Calculated properties

crystal, space group, method, volume [Å³ per atom]
orthorhombic Sc₃Hf₂TaIr₆, Cmmm, r²SCAN+rVV10, 17